Within B3LYP-D4/C-PCM, the first transition state for In-O bond cleavage by F⁻ in the In₂O₃ cluster model InCl₂(H₂O)-OIn(OH)₂(H₂O) in water (3 further explicit waters, etchant at 1 mol/L, a path on which the metal first binds the new group; at this point: In-F forms) is found to have an indium–oxygen separation along the bond to the leaving group of 2.195 Å, a magnitude of the imaginary frequency ν‡ of 86 cm⁻¹, a d(In–F) of the forming bond of 2.900 Å and an angle between the incoming and leaving groups at the reaction center of 89 °.